At the DFT-HSE06 level, Au_Zr in m-ZrO₂ (charge 0, spin 1/2, about C1 symmetry, nucleus: O with 2 Zr at 2.08 to 2.12 Å and 1 O at 2.38 Å, with the most spin) (remark: this charge is never the stable one) shows a principal ¹⁷O hyperfine value (smallest in size) of 74.1 MHz, a principal ¹⁷O hyperfine value (middle in size) of 76.3 MHz, a principal ¹⁷O hyperfine value (largest in size) of -284 MHz and a core-polarization part of the isotropic ¹⁷O hyperfine coupling of 103 MHz.
According to DFT-HSE06, the Ta_Hf–Hᵢ center in monoclinic HfO₂ (P2₁/c, #14) (charge +1, spin 1/2, about C1 symmetry, nucleus: O with 1 Ta at 2.09 Å and 3 Hf at 2.15 to 2.26 Å, 2.09 Å from the atom with the most spin) (remark: this charge is never the stable one) has a principal ¹⁷O hyperfine value (smallest in size) of 5.70 MHz, a principal ¹⁷O hyperfine value (middle in size) of 7.76 MHz, a principal ¹⁷O hyperfine value (largest in size) of -14.9 MHz and a core-polarization part of the isotropic ¹⁷O hyperfine coupling of 3.94 MHz.